DFT results

r2SCAN predicts that Rh3BiH (rhodium bismuth hydride) [#221] has a formation energy of -0.09 eV per atom. r2SCAN predicts that Ga3Ir(NO2)4(NO3)16 [#1] has a bulk modulus of 11 GPa. r2SCAN+rVV10 predicts that Ti4CN2 [Cmcm] has a shear modulus of 157 GPa and a Young's modulus of 392 GPa. r2SCAN+rVV10 predicts that orthorhombic LuAP(120) has a surface energy of 2.18 J/m². r2SCAN predicts that CrFe11Si4 (chromium iron silicide) [#166] has a formation energy of -0.17 eV per atom. r2SCAN gives ferroelectric lithium tantalate(01-15) [#161] a surface energy of 1.37 J/m². the study of adsorption in HSE06+D4 (starting from r2SCAN's structures) predicts that delta-hafnium nitride(100) has an adsorption energy of H by HSE06+D4 of -0.71 eV. r2SCAN gives La2ZrN3 (lanthanum zirconium nitride) [#164] a density of 7.18 g/cm³, an energy above competing phases of 50 meV/atom, a cohesive energy of 6.29 eV/atom and a states at Fermi level of 0.23 per eV per atom. PBE0 predicts that spinel cobalt rhodite has a theoretical least direct gap of 3.50 eV, a density of 7.12 g/cm³ and an energy above competing phases of -94 meV/atom. r2SCAN+rVV10 predicts that Sc3TlB (scandium thallium boride) [#221] has a bulk modulus of 84 GPa. r2SCAN+rVV10 predicts that Ca2PdZn2 [Immm] has a volume of 21.4 Å³ per atom. r2SCAN predicts that the (10-10) surface plane of Ti2CdN (titanium cadmium nitride) [#194] has a surface energy of 1.76 J/m². r2SCAN gives the (001) surface plane of Zr2Ti2C3 (zirconium titanium carbide) [#12] (remark: on (001), with the saddle 1.09 eV below the gas) a barrier to splitting gaseous H2O in r2SCAN of 0.00 eV. r2SCAN gives intermetallic UFeZn2 [#11] a bulk modulus of 100 GPa. r2SCAN predicts that La3Ru8B6 (lanthanum ruthenium boride) [#69] has a volume of 14.0 Å³ per atom. r2SCAN predicts that Ag2HgSnTe3S(010) [#8] has an adsorption energy of whole CH4 in r2SCAN of -0.12 eV.